r2SCAN+rVV10 predicts that the etch step (*N)3SiF + HF(g) → (*N)2SiF2 + *NH (HF breaking the Si-N back bond) on a-Si₃N₄ surface at coverages of 4.3 nm⁻² for NH₂ and 4.3 nm⁻² for NH (at the silicon atom that originally has one 1.61 Å Si-F bond and 1.74, 1.74 and 1.75 Å Si-N bonds, losing the 1.75 Å bond, 1.16 nm² per cell) (remark: not checked against measurements; one patch of a glass that a learned potential made; one site of one small amorphous model; the surface is metastable, as it has a lower form) has an energy of adsorption before reaction (negative = favourable) of -0.68 eV and a reaction energy E_rxn of product formation at the best site located, referenced to infinitely separated reactants of -1.25 eV.

transition-state theory on rev-vdW-DF2//r2SCAN+rVV10 gives the reaction CoCp(CO)2 → Co(C5H5)(CO)* + CO* (CoCp(CO)2 = dicarbonyl(cyclopentadienyl)cobalt) at a full inhibitor layer of acetylacetone (enol) (bound by Hacac → C5H7O2* + ½ H2; 2.5 per nm²), less one molecule per cell, on bare Ru(0001) (1.57 nm² cell, gas at 10 Pa) (remark: not checked against measurements; from a constrained structure, not a true saddle; its electronic state is in doubt; with estimated vibrations) a log10(k_−1/s⁻¹) for the reverse step at 250 °C of 9.2.

rev-vdW-DF2 predicts that aniline adsorbed on bare TiN(100) (coverage 0.86 per nm², intact) (remark: the same calculation in r2SCAN+rVV10 missed its lab check) has an adsorption energy (negative if bound) of -1.16 eV.

r²SCAN predicts that an O atom (bonded to 3 Ga; 2.89 Å from the defect) at interstitial H (charge +1; as a hydroxyl; nearest metals Ga at 2.2 Å, Zn at 2.4 Å, Zn at 2.5 Å, Zn at 2.6 Å and Ga at 2.7 Å) in amorphous oxide of Ga and Zn in the atomic ratio 1:1 (remark: not checked against measurements; a learned potential made the glass; without the cell's charged background, about 0.2 eV higher per unit of positive charge; with the core hole its sign may differ) has an initial-state O 1s binding energy relative to the average for oxygen in the defect-free film of 0.77 eV and a ΔEB(O 1s, initial state) with respect to the same site in the defect-free cell of 0.11 eV.